First-principles data

Within HSE06, NiV2 (Fmmm, orthorhombic) is found to have a density of states within about 0.2 eV of the Fermi level of 0.680 states/eV per atom and a mean Fermi velocity of 4.513 10⁵ m/s.
Sn4SrSe5 (Immm, orthorhombic) was studied in rev-vdW-DF2 (remark: doubtful: it includes the strain energy of another functional's geometry), where its formation energy equals -0.80 eV/atom.